Formula	Symmetry	Theory	Result
V3MoO6	R3	hybrid DFT (HSE06)	largest local moment 1.54 Bohr magnetons; μ0M 0.00 T; energetic preference for ferromagnetism over the lowest-lying alternative ordering -99 meV per magnetic atom
Sr16YSc15O40	Cm	DFT (r2SCAN)	total magnetic moment per atom 0.00 μ_B/atom